Relaxed structures from a DFT study of Ge on As's site at the Ga core of the 90° Shockley partial in GaAs (F-43m)

They can include metastable forms and reference structures, such as a clean host or a free molecule. Learned potentials proposed many of the starting structures, and made any amorphous part.

The defect in the dipole's cell (As287Ga288Ge, charge +1), relaxed in r2SCAN:
576
Lattice="19.6274 -19.6999 0.0151 21.968 19.6999 -0.0305 0 0 16.0337" pbc="T T T"
As 20.425 -16.822 0.011
Ga 22.715 -15.992 0.013
As 15.679 -13.531 0.012
As 22.62 -13.536 0.007
Ga 18 -12.709 0.012
As 10.985 -10.268 0.033
As 17.969 -10.249 0.008
Ga 20.29 -9.434 0.005
As 20.326 -6.975 0.006
As 27.2 -6.994 -0.002
Ga 22.644 -6.153 0.001
Ga 29.502 -6.204 0.017
Ga 8.587 -6.124 0.025
As 15.851 -3.687 0.011
As 22.768 -3.693 0
As 29.559 -3.747 0.011
Ga 3.764 -2.857 0.046
Ga 18.211 -2.862 0.002
As 18.547 -0.42 0.001
Ga 1.088 0.421 0.025
As 35.442 2.825 0.005
As 21.149 2.873 -0.004
Ga 23.479 3.709 -0.006
Ga 37.753 3.711 -0.011
Ga 16.647 3.755 -0.002
As 30.602 6.101 0.033
As 16.711 6.188 0.004
As 23.584 6.163 -0.002
Ga 32.941 6.946 0.005
Ga 19.005 6.991 -0.003
Ga 25.912 6.974 0.003
As 12.131 9.411 -0.014
As 19.02 9.437 0.002
As 25.944 9.435 0
Ga 14.427 10.204 0.025
Ga 21.316 10.263 -0.005
Ga 28.269 10.255 0.013
As 21.271 12.717 -0.008
As 28.239 12.722 0
Ga 16.682 13.462 -0.009
Ga 23.571 13.541 -0.006
As 23.44 15.995 -0.013
Ga 18.838 16.8 -0.019
As 8.478 -3.665 0.051
As 3.427 -0.409 0.087
Ga 7.892 0.418 0.074
Ga 30.587 3.616 0.087
As 14.399 12.642 0.068
Ga 31.868 -3.019 0.215
Ga 13.893 0.626 0.269
As 32.425 -0.629 0.724
Ga 11.651 0.617 1.308
As 34.718 -0.618 1.742
As 12.237 -3.568 1.847
Ga 12.172 -6.052 1.944
As 28.792 -0.477 1.948
Ga 24.335 0.427 1.931
As 10.972 2.934 1.894
Ga 8.702 7.009 1.942
As 16.978 -16.814 2.013
Ga 19.282 -15.982 2.017
As 19.168 -13.531 2.012
As 26.043 -13.502 1.988
Ga 14.471 -12.745 2.017
Ga 21.474 -12.713 2.01
As 14.467 -10.261 2.012
As 21.439 -10.259 2.006
As 28.304 -10.26 1.986
Ga 30.613 -9.51 2
Ga 9.815 -9.394 2.033
Ga 16.802 -9.433 2.015
Ga 23.741 -9.435 2.004
As 30.602 -7.083 2.007
As 16.841 -6.964 2.019
As 23.769 -6.983 2.003
As 9.824 -6.9 2.021
Ga 19.18 -6.153 2.011
Ga 26.074 -6.177 1.999
As 5.011 -3.667 2.034
As 19.314 -3.692 2.018
As 26.168 -3.72 1.996
Ga 35.098 -3.037 2.008
Ga 21.651 -2.856 2.001
Ga 28.47 -2.934 2.012
Ga 14.685 -2.8 1.98
As 21.981 -0.409 1.983
Ga 17.509 0.416 2.029
Ga 39.261 0.433 1.973
As 4.234 2.877 2
As 17.721 2.871 2.002
As 24.642 2.873 1.987
Ga 34.154 3.57 2.011
Ga 20.025 3.701 2.002
Ga 27.013 3.67 1.997
Ga 6.487 3.76 1.964
Ga 13.214 3.824 1.967
As 27.089 6.139 2.001
As 34.103 6.069 1.999
As 13.271 6.241 2
As 20.129 6.155 2.002
Ga 29.436 6.942 2.042
Ga 15.575 6.985 2.009
Ga 22.436 6.987 2.002
As 15.579 9.419 2.025
As 22.469 9.445 2.001
As 29.461 9.431 2.017
Ga 17.867 10.239 2.008
Ga 24.783 10.271 2.003
As 17.825 12.686 2.007
As 24.754 12.732 1.998
Ga 20.108 13.522 1.998
Ga 27.069 13.571 2.006
As 19.988 15.975 1.987
Ga 22.261 16.82 1.991
As 21.945 19.275 1.99
Ga 32.886 -6.305 2.114
Ga 7.332 -2.788 2.088
As 15.217 -0.394 2.055
Ga 4.634 0.43 2.071
As 31.708 2.77 2.139
As 32.848 -3.875 2.239
As 7.018 -0.336 2.21
Ga 31.034 0.395 2.455
As 11.76 -0.36 3.634
Ga 11.186 -2.745 3.91
As 38.065 -0.43 3.915
Ga 27.649 0.405 3.902
Ga 35.684 0.413 3.88
Ga 9.857 3.806 3.922
As 9.846 6.235 3.939
As 20.435 -16.82 4.019
Ga 22.727 -15.991 4.022
As 15.676 -13.542 4.015
As 22.616 -13.542 4.014
Ga 17.998 -12.718 4.014
Ga 24.907 -12.719 4.007
As 10.981 -10.263 4.028
As 17.972 -10.259 4.012
As 24.863 -10.274 4.007
Ga 27.159 -9.481 3.996
Ga 13.303 -9.388 4.006
Ga 20.291 -9.441 4.01
As 20.329 -6.984 4.009
As 27.157 -7.047 4.004
As 13.321 -6.896 3.983
Ga 29.465 -6.336 4.01
Ga 22.643 -6.156 4.005
Ga 15.68 -6.108 4.019
Ga 8.667 -6.001 4.031
As 29.458 -3.921 4
As 36.225 -3.771 4.032
As 22.767 -3.7 4
As 15.78 -3.641 4.026
As 8.695 -3.492 4.037
Ga 3.768 -2.874 4.022
Ga 25.08 -2.877 3.996
Ga 18.166 -2.845 4.015
As 3.432 -0.42 4.021
As 25.352 -0.424 3.971
Ga 1.116 0.426 3.997
Ga 14.06 0.404 4.041
Ga 20.883 0.423 4.019
As 28.152 2.828 4.024
As 14.29 2.874 3.953
As 21.161 2.874 4.001
As 35.414 2.854 3.997
As 7.573 3.004 3.989
Ga 16.585 3.686 3.999
Ga 23.492 3.704 3.994
Ga 37.75 3.7 3.979
As 16.682 6.14 4.01
As 23.598 6.165 4
Ga 32.94 6.942 4.009
Ga 12.136 7.018 4
Ga 18.981 6.962 4.005
Ga 25.927 6.988 4.002
As 12.126 9.444 4.008
As 19.009 9.413 4.006
As 25.968 9.458 4.002
Ga 14.436 10.193 4.037
Ga 21.305 10.25 4.005
Ga 28.298 10.301 4.012
As 21.265 12.705 4.001
As 28.301 12.787 4.002
Ga 16.682 13.48 4.019
Ga 23.564 13.533 3.998
As 23.442 15.987 3.989
Ga 18.835 16.819 3.982
As 18.534 -0.404 4.069
Ga 30.57 3.61 4.133
As 30.597 6.097 4.074
As 14.417 12.621 4.078
Ga 31.666 -3.046 4.243
Ga 8.061 0.615 4.288
As 31.153 -0.642 4.771
Ga 10.304 0.608 5.314
As 28.851 -0.625 5.761
As 34.772 -0.482 5.928
Ga 39.239 0.421 5.928
As 10.943 2.926 5.901
As 16.955 -16.823 6.016
Ga 19.267 -15.994 6.02
As 19.159 -13.539 6.022
As 26.042 -13.5 6.024
Ga 14.508 -12.703 6.018
Ga 21.467 -12.722 6.02
As 21.43 -10.267 6.017
As 28.307 -10.261 6
As 14.486 -10.235 6.004
Ga 30.607 -9.484 6.028
Ga 9.816 -9.397 6.031
Ga 16.817 -9.425 6.014
Ga 23.733 -9.446 6.01
As 30.6 -7.055 6.038
As 16.856 -6.964 6.006
As 23.755 -6.996 6.012
As 9.824 -6.904 6.031
Ga 19.191 -6.153 6.011
Ga 26.06 -6.207 6.01
Ga 12.169 -6.053 6.008
As 26.128 -3.76 6.01
As 4.988 -3.697 6.014
As 19.328 -3.697 6
As 12.227 -3.563 6.004
Ga 28.425 -3.029 5.985
Ga 21.663 -2.863 6.005
Ga 35.07 -2.945 6.019
Ga 7.294 -2.805 6.003
Ga 14.643 -2.774 6.049
As 21.997 -0.417 6.013
Ga 24.314 0.439 5.995
As 4.231 2.881 6.014
As 17.704 2.869 6.007
As 24.625 2.883 6.006
Ga 13.234 3.718 5.964
Ga 20.021 3.69 6.001
Ga 26.98 3.699 6.001
Ga 34.234 3.686 6.037
Ga 6.494 3.763 6.016
As 20.125 6.148 6.007
As 34.156 6.148 6.009
As 13.257 6.165 5.988
As 27.078 6.16 6.013
Ga 8.707 7.002 5.96
Ga 15.555 6.96 6.015
Ga 22.436 6.976 6.003
Ga 29.421 6.971 6.049
As 15.572 9.4 6.037
As 22.467 9.434 6.006
As 29.455 9.449 6.023
Ga 17.865 10.22 6.01
Ga 24.781 10.257 6.005
As 17.833 12.665 6.01
As 24.745 12.716 5.999
Ga 20.108 13.528 6.001
Ga 27.059 13.549 5.997
As 19.99 15.985 5.988
Ga 22.267 16.829 5.985
As 21.962 19.288 5.964
Ga 32.895 -6.293 6.092
As 6.743 -0.396 6.093
Ga 4.461 0.42 6.055
Ga 17.344 0.425 6.064
As 32.861 -3.86 6.173
As 14.951 -0.329 6.183
As 31.907 2.822 6.152
Ga 32.547 0.44 6.461
As 10.188 -0.367 7.63
Ga 10.781 -2.745 7.877
As 25.511 -0.422 7.937
Ga 27.903 0.416 7.896
Ga 35.924 0.39 7.883
Ga 9.875 3.777 7.919
As 20.425 -16.822 8.026
Ga 22.716 -15.993 8.025
As 15.679 -13.532 8.026
As 22.62 -13.537 8.024
Ga 18 -12.71 8.028
Ga 24.904 -12.682 8.018
As 10.985 -10.266 8.031
As 17.969 -10.249 8.024
As 24.877 -10.238 8.016
Ga 13.315 -9.423 8.012
Ga 20.29 -9.434 8.022
Ga 27.181 -9.441 8.005
As 20.326 -6.975 8.021
As 27.2 -6.994 8.016
As 13.356 -6.947 7.986
Ga 22.644 -6.153 8.018
Ga 29.502 -6.204 8.035
Ga 8.589 -6.12 8.035
Ga 15.708 -6.146 8.016
As 36.219 -3.796 8.005
As 8.486 -3.661 8.015
As 15.861 -3.688 7.986
As 22.768 -3.693 8.015
As 29.559 -3.747 8.029
Ga 3.771 -2.858 8.01
Ga 18.219 -2.862 8.009
Ga 25.087 -2.864 8.008
As 18.551 -0.419 8.01
As 38.219 -0.436 7.966
Ga 1.09 0.42 8.036
Ga 20.87 0.426 7.997
As 35.442 2.825 8.021
As 7.629 2.892 7.996
As 21.15 2.874 8.009
As 28.187 2.855 7.982
As 14.372 3.013 7.999
Ga 23.48 3.709 8.008
Ga 37.753 3.711 8.005
Ga 16.655 3.759 8.011
As 30.602 6.102 8.047
As 9.841 6.208 7.959
As 16.715 6.191 8.019
As 23.585 6.164 8.013
Ga 32.941 6.947 8.013
Ga 12.138 6.984 7.988
Ga 19.008 6.994 8.013
Ga 25.913 6.975 8.018
As 12.131 9.412 8.001
As 19.021 9.439 8.018
As 25.945 9.436 8.015
Ga 14.427 10.205 8.041
Ga 21.317 10.264 8.009
Ga 28.27 10.257 8.028
As 21.272 12.718 8.007
As 28.241 12.724 8.011
Ga 16.682 13.463 8.007
Ga 23.572 13.542 8.001
As 23.445 15.996 7.991
Ga 18.838 16.8 7.996
As 3.43 -0.41 8.089
Ga 7.895 0.42 8.067
Ga 30.586 3.617 8.102
As 14.4 12.643 8.084
Ga 31.867 -3.019 8.233
Ga 13.926 0.63 8.259
As 32.426 -0.629 8.741
Ga 11.68 0.637 9.259
As 12.289 -3.595 9.793
As 34.718 -0.618 9.759
Ga 24.335 0.426 9.947
As 10.979 2.935 9.904
As 16.977 -16.815 10.028
Ga 19.281 -15.983 10.032
As 19.168 -13.532 10.029
As 26.044 -13.51 10.006
Ga 14.471 -12.749 10.032
Ga 21.473 -12.714 10.026
As 14.468 -10.265 10.024
As 21.439 -10.259 10.023
As 28.304 -10.263 10.005
Ga 30.613 -9.512 10.017
Ga 9.824 -9.416 10.038
Ga 16.803 -9.436 10.031
Ga 23.741 -9.435 10.023
As 30.602 -7.085 10.024
As 16.846 -6.966 10.033
As 23.769 -6.983 10.021
As 9.833 -6.931 10.021
Ga 19.184 -6.153 10.027
Ga 26.074 -6.177 10.017
Ga 12.185 -6.088 9.97
As 4.963 -3.678 10.03
As 19.316 -3.692 10.03
As 26.167 -3.72 10.014
Ga 35.099 -3.037 10.025
Ga 21.653 -2.856 10.016
Ga 28.469 -2.934 10.029
Ga 7.285 -2.771 10.014
Ga 14.767 -2.793 9.971
As 28.791 -0.477 9.965
As 21.981 -0.409 9.998
Ga 17.53 0.424 10.041
Ga 39.263 0.433 9.989
As 4.231 2.878 10.015
As 17.73 2.879 10.017
As 24.641 2.873 10.002
Ga 34.153 3.57 10.025
Ga 6.49 3.75 9.98
Ga 20.032 3.704 10.017
Ga 27.012 3.667 10.013
Ga 13.22 3.832 9.973
As 27.089 6.137 10.016
As 34.101 6.07 10.011
As 13.272 6.247 10.014
As 20.132 6.158 10.018
Ga 8.702 7.006 9.961
Ga 15.578 6.989 10.023
Ga 22.438 6.987 10.018
As 15.58 9.422 10.041
As 22.468 9.445 10.017
As 29.462 9.424 10.03
Ga 17.869 10.242 10.023
Ga 24.782 10.266 10.016
As 17.826 12.688 10.023
As 24.746 12.729 10.012
Ga 20.109 13.524 10.012
Ga 27.063 13.56 10.012
As 19.992 15.977 10.001
Ga 22.267 16.821 9.996
As 21.948 19.276 10.002
Ga 32.886 -6.306 10.131
As 15.236 -0.377 10.066
Ga 4.625 0.433 10.077
Ga 29.436 6.937 10.057
As 7.004 -0.328 10.198
As 31.708 2.77 10.155
As 32.849 -3.875 10.256
Ga 31.033 0.395 10.472
As 11.826 -0.239 11.637
Ga 11.845 -2.601 11.914
As 38.067 -0.43 11.931
Ga 27.648 0.404 11.919
Ga 35.685 0.413 11.896
Ga 9.856 3.79 11.938
As 20.433 -16.822 12.035
Ga 22.723 -15.991 12.038
As 15.675 -13.543 12.032
As 22.615 -13.542 12.031
Ga 17.998 -12.719 12.031
Ga 24.908 -12.723 12.024
As 10.982 -10.273 12.045
As 17.972 -10.26 12.03
As 24.864 -10.278 12.024
Ga 27.159 -9.482 12.013
Ga 13.307 -9.406 12.023
Ga 20.291 -9.442 12.027
As 20.33 -6.984 12.026
As 27.156 -7.048 12.021
As 13.338 -6.912 12.001
Ga 29.465 -6.337 12.027
Ga 22.643 -6.155 12.023
Ga 15.694 -6.113 12.036
As 29.457 -3.922 12.017
As 36.228 -3.77 12.049
As 22.765 -3.699 12.018
As 15.798 -3.643 12.046
Ga 3.755 -2.866 12.037
Ga 25.078 -2.876 12.014
Ga 18.186 -2.842 12.033
As 3.433 -0.414 12.039
As 25.351 -0.423 11.989
Ga 1.114 0.424 12.013
Ga 20.887 0.424 12.037
As 28.151 2.827 12.041
As 14.313 2.924 11.971
As 21.161 2.874 12.018
As 35.413 2.856 12.013
As 7.574 2.978 12.006
Ga 16.611 3.71 12.017
Ga 23.492 3.701 12.011
Ga 37.75 3.699 11.995
As 9.845 6.222 11.955
As 16.691 6.157 12.027
As 23.594 6.162 12.017
Ga 32.942 6.935 12.026
Ga 12.134 7.013 12.017
Ga 18.99 6.97 12.022
Ga 25.924 6.975 12.019
As 12.125 9.44 12.025
As 19.012 9.42 12.023
As 25.956 9.446 12.018
Ga 21.308 10.253 12.022
Ga 28.288 10.265 12.029
As 21.265 12.708 12.017
As 28.268 12.755 12.019
Ga 16.682 13.48 12.035
Ga 23.563 13.533 12.014
As 23.433 15.987 12.005
Ga 18.84 16.819 11.998
Ga 8.688 -6.115 12.053
Ge 8.138 -3.74 12.073
As 18.538 -0.4 12.089
Ga 14.135 0.477 12.058
Ga 30.57 3.608 12.15
As 30.596 6.094 12.091
Ga 14.435 10.191 12.054
As 14.417 12.62 12.095
Ga 31.666 -3.047 12.26
Ga 8.05 0.579 12.299
As 31.153 -0.642 12.788
Ga 10.29 0.575 13.365
As 28.851 -0.625 13.778
As 34.772 -0.482 13.945
Ga 39.24 0.421 13.946
As 10.938 2.908 13.918
As 16.954 -16.824 14.034
Ga 19.266 -15.995 14.038
As 19.158 -13.54 14.039
As 26.043 -13.508 14.039
Ga 14.508 -12.706 14.037
Ga 21.466 -12.723 14.037
As 21.43 -10.267 14.034
As 28.307 -10.265 14.016
As 14.486 -10.238 14.026
Ga 30.607 -9.487 14.045
Ga 16.818 -9.427 14.032
Ga 23.732 -9.446 14.026
As 16.859 -6.965 14.027
As 23.755 -6.996 14.029
Ga 19.194 -6.152 14.029
Ga 26.059 -6.206 14.026
Ga 12.177 -6.09 14.015
As 26.127 -3.76 14.027
As 19.327 -3.697 14.026
Ga 28.425 -3.029 14.002
Ga 21.663 -2.862 14.025
Ga 35.072 -2.946 14.035
As 21.996 -0.416 14.033
Ga 24.313 0.438 14.014
As 4.226 2.886 14.032
As 17.707 2.873 14.028
As 24.624 2.882 14.025
Ga 13.229 3.716 13.991
Ga 20.025 3.691 14.021
Ga 26.979 3.696 14.019
Ga 6.497 3.751 14.033
As 20.126 6.15 14.025
As 34.155 6.148 14.03
As 13.254 6.163 14.007
As 27.077 6.156 14.032
Ga 8.708 6.996 13.977
Ga 15.553 6.958 14.034
Ga 22.436 6.975 14.022
As 22.465 9.434 14.024
As 29.456 9.441 14.044
Ga 17.865 10.219 14.029
Ga 24.779 10.251 14.025
As 17.833 12.665 14.027
As 24.736 12.712 14.019
Ga 20.108 13.529 14.02
Ga 27.052 13.536 14.026
As 19.992 15.986 14.007
Ga 22.27 16.83 14.011
As 21.964 19.288 13.984
Ga 9.825 -9.426 14.061
As 30.6 -7.057 14.054
As 9.832 -6.942 14.068
Ga 32.894 -6.294 14.109
As 4.925 -3.708 14.055
As 12.252 -3.584 14.076
Ga 7.228 -2.789 14.123
Ga 14.705 -2.762 14.088
As 6.726 -0.382 14.135
Ga 4.447 0.428 14.083
Ga 17.35 0.43 14.088
Ga 34.233 3.686 14.056
Ga 29.42 6.964 14.068
As 15.571 9.399 14.055
As 32.862 -3.86 14.189
As 14.951 -0.312 14.211
As 31.907 2.822 14.169
Ga 32.547 0.44 14.478
As 10.186 -0.377 15.675
Ga 27.903 0.416 15.914
Ga 35.924 0.39 15.9
Ga 9.876 3.771 15.94
Ga 24.904 -12.682 16.031
As 24.877 -10.238 16.031
Ga 13.315 -9.422 16.034
Ga 27.181 -9.441 16.02
As 13.355 -6.945 16.011
Ga 15.706 -6.145 16.033
As 36.219 -3.796 16.022
Ga 25.087 -2.864 16.026
Ga 10.776 -2.752 15.962
As 25.512 -0.423 15.954
As 38.219 -0.437 15.984
Ga 20.867 0.426 16.017
As 7.628 2.89 16.02
As 28.187 2.855 16
As 14.364 3.005 16.023
As 9.841 6.203 15.975
Ga 12.137 6.982 16.009
